r2SCAN predicts that SrBaNaO6At (F-43m) has an energy of formation of -1.9 eV/atom. DD-RSH-CAM gives Sr2LuBiO6 (R-3) a calculated widest gap near the Fermi level of 4.603 eV and a calculated gap between filled and empty levels of 4.603 eV. PBEsol predicts that Pd2Ni6N (Fm-3m) has a lowest optical phonon at the zone centre (negative if imaginary) of 96.24 cm⁻¹. PBEsol gives CuRu4Nb3 (I4/mmm) a lowest optical phonon at the zone centre (negative if imaginary) of 80.61 cm⁻¹. WC gives RhIrMoW (Pmmm) a density of states within about 0.4 eV of the Fermi level of 0.577 states/eV per atom. HSE12 gives Au2TaNb2 (Fmmm) a density of states within about 0.4 eV of the Fermi level of 0.466 states/eV per atom. r2SCAN+D3(BJ)-ATM predicts that a neutral selenium-on-tellurium antisite (site 1 of 3) in a sheet of Ga5InTe3Se3 (36-atom host supercell) has an electron affinity of 3.5 eV. r2SCAN gives a neutral Pd vacancy (site 2 of 4) in Ca2MnPd9 (P4/mmm) (24-atom cell) a mean outward shift of the defect site's first shell of neighbours of -0.025 Å and a largest shift of a host atom of 0.179 Å. r2SCAN+SOC predicts that the (001) surface of CePtZn (Pnma) (4.0 Å film) has a density of states within about 0.2 eV of the Fermi level of 1.394 states/eV per atom, a largest spin moment on one atom of 1.048 μB and a largest orbital moment on one atom, in size of 0.304 μB. PBEsol gives the (0 0 1) rock salt cerium antimonide surface (slab thickness = 15.7 Å) (remark: doubtful) a net moment of 0.3 μB/atom. r2SCAN predicts that AgMn2AsTe4 (I-42m) (remark: not the ground state) has a mean electron mass of 0.50 m_e. r2SCAN predicts that the (1 1 0) AlRhRuSi surface (F-43m) (slab thickness = 8.3 Å) has a mean distance to the nearest neighbour of 2.486 Å, a distance between the film's outermost nuclei of 6.529 Å and a shortest distance between two atoms of 2.433 Å. PBEsol gives the (1 0 0) AlGa3Ca surface (I4mm) (slab thickness = 10.8 Å) a work function of 3.9 eV. HSE12 gives the (1 0 0) BiAgBaS3 surface (P2_1/m) (slab thickness = 8.2 Å) an ionization energy of 5.5 eV. LDA predicts that the (10-10) surface of RhAl6Ge2 (P-62m) (5.8 Å film) (remark: doubtful: it includes the strain energy of another functional's geometry) has a surface energy of 1.0 J/m2. LDA gives IrRhAu4Zn10 (Cmmm) (remark: doubtful: it includes the strain energy of another functional's geometry) an energy of formation of -0.2 eV/atom. LDA predicts that the (1 1 0) MoTaN surface (P4/nmm) (slab thickness = 10.8 Å) (remark: doubtful: it includes the strain energy of another functional's geometry) has a surface energy of 2.8 J/m2. HSE06 predicts that a thin (101)-oriented layer of Au4Rh (roughly 10 Å in thickness, corresponding to a {531} face of the cubic parent) (remark: doubtful) has a density of states within about 0.2 eV of the Fermi level of 0.378 states/eV per atom. r2SCAN+SOC predicts that the (1 0 0) AgLaSrSe3 surface (P2_1/m) (slab thickness = 7.6 Å) (remark: doubtful: it includes the strain energy of another functional's geometry) has a surface energy of 0.7 J/m2. PBEsol gives the (110) surface of K2Li2SnTe4 (Fmm2) (8.6 Å film) an ionization energy of 5.6 eV. r2SCAN predicts that a neutral bromine-site vacancy (site 2 of 2) in InSr2NaBr6 (R3) (30-atom host supercell, chemical potentials taken from the elemental phases) has a defect formation energy of 3.9 eV. HSE06 predicts that Ni8Ga2Sb (C2/m) has a calculated band gap of 0.0 eV. MACE-MPA-0 (machine-learned potential) gives Pt2FeW (P4/mmm) an elastic constant C44 of 143.7 GPa, a Poisson's ratio (Hill average) of 0.291, a longitudinal speed of sound in a polycrystal of 4.946 km/s, a transverse speed of sound in a polycrystal of 2.684 km/s and an elastic Debye temperature of 363.2 K. r2SCAN gives Cu2Ti (P6_3/mmc) an energy of formation of -0.1 eV/atom.